Computed values

According to GGA-PBEsol, GeSiTa (Fdd2) has an electronic density of states near the Fermi level (within about 0.2 eV) of 0.356 states/eV per atom.

According to revPBE, Mn3NZn (Pm-3m) (remark: not the ground state) has an electronic density of states near the Fermi level (within about 0.2 eV) of 0.911 states/eV per atom, a spin polarization ratio near the Fermi energy of -19.70 % and a highest spin moment of any atom of 1.557 μB. Experimentally, it has an ordered moment of 1 μB (cubic, for Mn, 4.2 K, Mn II site).

According to r2SCAN+D3(BJ), GaB3N2Sb2 (Cm) (remark: doubtful) has an electronic density of states near the Fermi level (within about 0.2 eV) of 0.089 states/eV per atom.

At the LDA level, Li2MgPb (Fm-3m) shows an electronic density of states near the Fermi level (within about 0.2 eV) of 0.231 states/eV per atom, an average Fermi velocity of 8.801 10⁵ m/s, a G_VRH of 23.30 GPa, a Young's modulus (Voigt–Reuss–Hill average) of 57.85 GPa, an elastic constant C11 of 48.13 GPa and an elastic constant C12 of 31.84 GPa.

According to GGA-PBEsol, Mo3Ta3W (R3m) (-0.75% (0001) biaxial strain) (remark: doubtful: the k-mesh, or the interpolation on it, may be too coarse) has an electronic density of states near the Fermi level (within about 0.2 eV) of 0.471 states/eV per atom.

At the LAK level, AgAlCu (P3m1) shows an electronic density of states near the Fermi level (within about 0.2 eV) of 0.279 states/eV per atom and an average Fermi velocity of 9.825 10⁵ m/s.

According to r²SCAN, TaTiW6 (Pmmm) has an electronic density of states near the Fermi level (within about 0.2 eV) of 0.505 states/eV per atom.

At the GGA-PBE level, InPPt2Y (P4/nmm) (under 5 GPa pressure) shows an electronic density of states near the Fermi level (within about 0.2 eV) of 0.595 states/eV per atom.

According to GGA-PBEsol, Mo6W (Fmmm) (-1% (010) biaxial strain) has an electronic density of states near the Fermi level (within about 0.2 eV) of 0.562 states/eV per atom, a strain-induced change in total energy of 4.769 meV/atom and an average in-plane stress (tensile positive) of -4.983 GPa.

At the LDA level, a sheet of VSSe (on the lattice of MoSSe) shows an electronic density of states near the Fermi level (within about 0.2 eV) of 0.876 states/eV per atom, a spin polarization ratio near the Fermi energy of -5.55 % and a highest spin moment of any atom of 0.409 μB.

According to GGA-PBE, CoSi2 (P6/mmm) has an electronic density of states near the Fermi level (within about 0.2 eV) of 1.005 states/eV per atom, an energy difference ΔE with respect to the fluorite structure of 781.0 meV/atom and a spin polarization ratio near the Fermi energy of 2.50 %.

At the LDA level, NiAs-type CrAs (P63/mmc) shows an electronic density of states near the Fermi level (within about 0.2 eV) of 0.658 states/eV per atom, a spin polarization ratio near the Fermi energy of 19.45 % and a highest spin moment of any atom of 2.273 μB. Experiment gives CrAs (MnP type, Pnma) an ordered moment of 1.67 μB (for Cr, double-helix order).

According to GGA-PBE, CRe2SiY (Cmcm) (under 4 GPa pressure) has an electronic density of states near the Fermi level (within about 0.2 eV) of 0.435 states/eV per atom.

According to vdW-DF2, LaCu3Pt2 (P6/mmm) (+1.6% uniaxial strain along [1-100], other dimensions held) has an electronic density of states near the Fermi level (within about 0.2 eV) of 0.274 states/eV per atom.

At the r²SCAN level, AsGa4N3 (Pmm2) (remark: doubtful: the k-mesh, or the interpolation on it, may be too coarse) shows an electronic density of states near the Fermi level (within about 0.2 eV) of 0.076 states/eV per atom.

At the GGA-PBE level, VTaSi2 (R-3m) shows an electronic density of states near the Fermi level (within about 0.2 eV) of 0.807 states/eV per atom and an average Fermi velocity of 3.455 10⁵ m/s.